DFT results

With r2SCAN on r2SCAN+rVV10 geometries, we obtain for a C atom (in C2H4; bonded to 2 H and C, and to Ge of the surface) of reacted C2H4 (inserted into a surface Ge-Si bond) on Si0.5Ge0.5(100)-(2×1) slab whose dimer atoms each carry one Cl (surface coverage 0.82 nm⁻²) (remark: one random arrangement of the alloy; other products may be lower) a ground-state q_Bader(C) of -0.31 e, a final-state partial charge on C from Bader analysis, including the charge of the core hole of -1.19 e and an adsorbate's uptake of Bader electrons in response to core ionisation (overstates the charge transfer) of 0.59.
With r2SCAN+rVV10, we obtain for the etch step *PH + HCl(g) → Cl (on 2 In) + *PH-H (HCl splitting its H-Cl bond) on P-dimer-terminated InP(100)-(2×2) with one H per dimer (1.39 nm² surface cell) (remark: not checked against measurements) an adsorption energy E_ads prior to reaction, with negative values for exothermic adsorption of -0.40 eV and a reaction energy relative to the separated reactants of -1.05 eV.